Si$_{3}$H$_{8}$ on the Ni/Si-terminated (111) facet of NiSi after preadsorption of 1.9 Cp rings per nm² (supercell area of 1.54 nm²) was studied in RPBE//rev-vdW-DF2 (remark: the same calculation in rev-vdW-DF2 missed its lab check on clean surfaces), where its chemisorption or physisorption energy (negative if bound) equals 0.37 eV.

HCOOH adsorbed on CH$_{3}$C-precovered Rh(111) with 4.0 CH$_{3}$C per nm² (supercell area of 1.01 nm²) was studied in r2SCAN+rVV10//rev-vdW-DF2 (remark: the same calculation in rev-vdW-DF2 missed its lab check on clean surfaces; the slab's lower magnetic state isn't used), where its chemisorption or physisorption energy (negative if bound) equals -0.91 eV.

Within rev-vdW-DF2//r2SCAN+rVV10, TiBr4 adsorbed on amorphous SiO2 with 4.1 OH per nm² (coverage 0.69 per nm², intact) (remark: the same calculation in r2SCAN+rVV10 missed its lab check; one small patch, and a learned potential made the glass; the surface is metastable, as it has a lower form) is found to have an E$_{slab}$+ads − E$_{slab}$ − E$_{ads}$,free of -0.62 eV.

MoCl$_{5}$ adsorbed on the hydroxylated α-Al$_{2}$O$_{3}$ (0001) surface (15.3 bridging OH nm⁻²) (coverage 0.73 × 10¹⁴ cm⁻², molecular state) was studied in rev-vdW-DF2//r2SCAN+rVV10 (remark: not checked against measurements; at best metastable, as a reacted form is lower in r2SCAN+rVV10; a bond of the surface opens), where its E$_{slab}$+ads − E$_{slab}$ − E$_{ads}$,free equals -0.97 eV.

Within RPBE//rev-vdW-DF2, IrH(PF$_{3}$)$_{4}$/Ir(111) (remark: the same calculation in rev-vdW-DF2 missed its lab check; some starts fell apart, so it may be short-lived) is found to have a chemisorption or physisorption energy (negative if bound) of 0.45 eV and a formation energy relative to Ir(s), HF(g), PH$_{3}$(g) and H$_{2}$(g) of -5.33 eV.

Within HSE06-D3//r2SCAN+rVV10, SiCl$_{4}$ adsorbed on CH$_{3}$-terminated Si(111), with one CH$_{3}$ on each top Si atom (coverage 0.87 × 10¹⁴ cm⁻², molecular state) (remark: not checked against measurements) is found to have an E$_{slab}$+ads − E$_{slab}$ − E$_{ads}$,free of -0.37 eV.

Within rev-vdW-DF2//r2SCAN+rVV10, CO adsorbed on bare β-Ga2O3(010) (coverage 0.73 per nm², intact) (remark: the surface is metastable, as it has a lower form; a bond of the surface opens) is found to have an E$_{slab}$+ads − E$_{slab}$ − E$_{ads}$,free of -1.39 eV.

thiophene adsorbed on amorphous Si2N2O with 1.7 NH2, 3.4 OH and 3.4 NH per nm² (coverage 0.85 per nm², intact) was studied in r2SCAN+rVV10 (remark: not checked against measurements; one small patch, and a learned potential made the glass; the surface is metastable, as it has a lower form), where its E$_{slab}$+ads − E$_{slab}$ − E$_{ads}$,free equals -0.52 eV.

Ti(NMe2)4 adsorbed on Si0.5Ge0.5(100)-(2×1), with one Cl on each dimer atom (coverage 0.82 × 10¹⁴ cm⁻², molecular state) was studied in HSE06-D3//r2SCAN+rVV10 (remark: not checked against measurements; the gap nearly closes, so it's sensitive to the cell and method; one random arrangement of the alloy; at best metastable, as a reacted form is lower in r2SCAN+rVV10), where its E$_{slab}$+ads − E$_{slab}$ − E$_{ads}$,free equals -0.64 eV.

Within HSE06-D3//r2SCAN+rVV10, MeCHO adsorbed on β-Si3N4(0001) with 6.0 F and 6.0 NH per nm² (coverage 0.67 per nm², intact) (remark: not checked against measurements) is found to have an E$_{slab}$+ads − E$_{slab}$ − E$_{ads}$,free of -0.48 eV.

HCHO/Ru(0001) was studied in rev-vdW-DF2 (remark: this method missed its lab check), where its chemisorption or physisorption energy (negative if bound) equals -1.39 eV and its formation energy referenced to gas-phase CH$_{4}$, H$_{2}$O and H$_{2}$ equals 0.94 eV.

SiCl$_{3}$I on tetragonal MoSi$_{2}$(112) with Si termination was studied in r2SCAN+rVV10//rev-vdW-DF2 (remark: the same calculation in rev-vdW-DF2 missed its lab check), where its chemisorption or physisorption energy (negative if bound) equals -0.53 eV and its formation energy relative to HCl(g), SiH$_{4}$(g), HI(g) and H$_{2}$(g) equals -3.68 eV.

Within rev-vdW-DF2//r2SCAN+rVV10, SiMe3(NMe2) adsorbed on amorphous HfO2 with 6.7 F per nm² (coverage 0.84 per nm², intact) (remark: not checked against measurements; one small patch, and a learned potential made the glass; the surface is metastable, as it has a lower form) is found to have an E$_{slab}$+ads − E$_{slab}$ − E$_{ads}$,free of -1.28 eV.

Within HSE06-D3//r2SCAN+rVV10, GaN(0001) with three F for every four top Ga atoms and adsorbed AlCl3 (molecular adsorption, coverage 0.95 nm⁻²) (remark: not checked against measurements; partly dissociated, with a bond stretched by over 18%; the slab has an unscreened polarization field; counts from the monomer, though the vapour can be largely dimers; at best metastable, as a reacted form is lower in r2SCAN+rVV10; a bond of the surface opens) is found to have an E$_{slab}$+ads − E$_{slab}$ − E$_{ads}$,free of -3.70 eV.

Within r2SCAN+rVV10, ZnCl$_{2}$ on fluorinated cubic bixbyite In$_{2}$O$_{3}$(111) at 10.1 F nm⁻² (coverage 0.56 × 10¹⁴ cm⁻², molecular state) (remark: not checked against measurements; one of several forms of this termination) is found to have an E$_{slab}$+ads − E$_{slab}$ − E$_{ads}$,free of -2.13 eV.

Within r2SCAN+rVV10, NO adsorbed on bare anatase TiO2(101) (coverage 0.86 per nm², intact) (remark: not checked against measurements) is found to have an E$_{slab}$+ads − E$_{slab}$ − E$_{ads}$,free of -0.47 eV.

Within optB88-vdW//rev-vdW-DF2, Al(CH3CH(CH2)CH3)2(CH3) adsorbed on Al-terminated Al3Ti(110) (remark: the same calculation in rev-vdW-DF2 missed its lab check; some starts fell apart, so it may be short-lived) is found to have a chemisorption or physisorption energy (negative if bound) of -1.10 eV and an E$_{form}$ (ref. Al(s), CH$_{4}$(g), H$_{2}$(g)) of 4.58 eV.

Within vdW-DF2, Hf(NEtMe)4 adsorbed on W(110), with half a layer of O in threefold hollows (2×1) (coverage 0.59 per nm², intact) (remark: not checked against measurements; partly dissociated, with a bond stretched by over 18%; at best metastable, as a reacted form is lower in r2SCAN+rVV10) is found to have an E$_{slab}$+ads − E$_{slab}$ − E$_{ads}$,free of -1.30 eV.

Mo(C6H6)2 adsorbed on bare RuO2(110) (coverage 0.85 per nm², intact) was studied in rev-vdW-DF2 (remark: the same calculation in r2SCAN+rVV10 missed its lab check; partly dissociated, with a bond stretched by over 18%; at best metastable, as a reacted form is lower in r2SCAN+rVV10), where its E$_{slab}$+ads − E$_{slab}$ − E$_{ads}$,free equals -1.79 eV.

Within optB88-vdW//rev-vdW-DF2, MoO$_{2}$Br$_{2}$ adsorbed on Si-precovered Mo(110) with 10.7 Si atoms per nm² (supercell area of 1.12 nm²) (remark: the same calculation in rev-vdW-DF2 missed its lab check on clean surfaces; an adsorbed state may be short-lived) is found to have a chemisorption or physisorption energy (negative if bound) of -2.31 eV.

HF adsorbed on Si-terminated NbSi2(10-12) was studied in rev-vdW-DF2 (remark: this method missed its lab check), where its chemisorption or physisorption energy (negative if bound) equals -0.21 eV.

Within vdW-DF2, CF on TiN(111) with surface NH groups at full coverage in the next nitrogen lattice positions (coverage 1.08 × 10¹⁴ cm⁻², molecular state) (remark: not checked against measurements; an idealized termination; at best metastable, as a reacted form is lower in r2SCAN+rVV10; a bond of the surface opens) is found to have an E$_{slab}$+ads − E$_{slab}$ − E$_{ads}$,free of -2.41 eV.

NH$_{3}$ on hydroxylated monoclinic ZrO$_{2}$(001) with 7.5 bridging OH per nm² (coverage 0.93 × 10¹⁴ cm⁻², molecular state) was studied in r2SCAN+rVV10 (remark: not checked against measurements), where its E$_{slab}$+ads − E$_{slab}$ − E$_{ads}$,free equals -1.11 eV.